Computed values

## CsCl-type TiAl, (100) face
r²SCAN results
γ_surf: 1.93 J m-2

## Cs₂Ni₃S₄ (Fmmm)
r²SCAN results
theoretical band gap: 1.15 eV